Simulation summary

According to PBEsol ΔSCF on r2SCAN+rVV10 geometries, an F atom (bonded to C; F-C 1.34 Å; one of 3 alike) of intact adsorbed hexafluoroacetylacetone (enol) on hydroxylated (001) face of monoclinic-phase HfO2 bearing 7.6 bridging OH groups per square nanometer (at a coverage of 0.95/nm²) (remark: its lab check passed, but had no case like this; at best metastable, as a reacted form is lower) has a F 1s core ionization energy (relative to the vacuum level of the surface with no adsorbate, calibrated using one experimental peak) of 693.10 eV.